Simulation summary

Crystal & Space group & Method & Result \\
\hline
Cs3LaAc2S6 & C2/m & r2SCAN+rVV10 & bulk modulus 40 GPa \\
OSbSe & C2 & r2SCAN+rVV10 & average volume per atom 21.2 Å³/atom \\
Cu$_2$Sc$_3$Zn$_7$ & R$\bar{3}$m & r2SCAN & hyperbolic spectral bandwidth Δ(ħω) 0.00 eV; mean interband ε″ (800–2500 nm) 35 \\
C$_9$H$_{10}$N$_4$O & P$\bar{1}$ & r2SCAN+rVV10 & nearest-neighbour H–N distance 1.01 angstrom; nearest-neighbour C–H distance 1.08 angstrom; nearest-neighbour C–N distance 1.17 angstrom; nearest-neighbour C–O distance 1.36 angstrom; C–C nearest-neighbor distance 1.38 angstrom \\
ordered Mg$_2$In$_{2.5}$Al$_{0.5}$ & P4/mmm & r2SCAN & hyperbolic spectral bandwidth Δ(ħω) 0.00 eV; mean interband ε″ (800–2500 nm) 39 \\
TlAgI3 & P21/m & r2SCAN+rVV10 & Tl 6s partial density of states at the Fermi level per eV per Tl atom 0.017; Tl 6p partial density of states at the Fermi level per eV per Tl atom 0.037; Ag 4d partial density of states at the Fermi level per eV per Ag atom 0.24; I 5p partial density of states at the Fermi level per eV per I atom 0.57 \\
Al$_4$Au$_4$Sr$_3$ & I$\bar{4}$3m & r2SCAN & real relative permittivity (n² − k²) at 633 nm -6.0; ε$_2$ at 633 nm 18 \\
Na4OIBr & I4mm & r2SCAN shifted to the HSE06 gap & direct absorption edge (α = 1 μm⁻¹) 3.61 eV; calculated absorption threshold measured from the band-gap energy 0.06 eV; direct absorption edge (α = 10 μm⁻¹) 5.29 eV; linear absorption coefficient (direct transitions, 589 nm) 0.00 per μm; η$_{max}$ of an ideal 0.5 μm thick solar cell (direct transitions only) 0.8 % \\